First-principles data

When potassium neodymium tetraphosphate [P21] is calculated with r²SCAN, the effective mass of electrons is 0.59 m0.